crystal; symmetry; case; method; remark; surface energy [J/m²]
CuSnSb; F-43m; (110)-oriented surface, 11.4 Å thick film; DFT-PBEsol; -; 0.5
GaAl3P2Sb2; Cm; (010) surface, 4.1 Å film; hybrid DFT (HSE06); -; 0.5
Nb2C; Pnma; (010) surface, 4.6 Å film; r²SCAN+SOC; doubtful: it includes the strain energy of another functional's geometry; 3.1
Sr2NiCu; R3m; (11-20)-oriented surface, 6.2 Å thick film; MACE-MPA-0 (machine-learned potential); -; 0.6
ZrGe2O6; P-31m; (10-11)-oriented surface, 12.4 Å thick film; DFT-PBEsol; -; 1.1
Sr2NH; R-3m; (11-20) surface, 13.2 Å film; DFT (r2SCAN); -; 1.0
Rb2Cu2HfTe4; C2/m; (010) surface, 8.3 Å film; PET-OMat-S (machine-learned potential); -; 0.2
TiNi2Cu; Pmmn; (100) surface, 6.3 Å film; r²SCAN+rVV10; -; 2.3
MgPdGa; Pnma; (100)-oriented surface, 11.6 Å thick film; hybrid DFT (HSE06); doubtful: it includes the strain energy of another functional's geometry; 1.2
TiSi2C3; Imm2; (100)-oriented surface, 9.4 Å thick film; DFT-PBEsol; -; 2.3
PdAg4Sn; C2/m; (100)-oriented surface, 8.6 Å thick film; SevenNet-0 (machine-learned potential); -; 0.9
Fe2ZnAl; I-4m2; (100)-oriented surface, 5.4 Å thick film; vdW-DF2; doubtful: it includes the strain energy of another functional's geometry; 1.6